With r²SCAN+rVV10, we obtain for F-passivated Si(111) slab, one F per top Si atom, with 5.2 F per square nanometre adsorbed on it (surface unit cell of 1.15 nm²) (remark: a rebuilt layer, which a real surface needn't reach; from a provisional projection) an average back-bond ICOHP to Si before surface modification (bonds that stay intact, surface Si that receives 1 added F) of -5.67 eV and an ICOHP_avg,after of retained Si–Si back bonds for surface Si coordinated by 1 added F of -5.67 eV.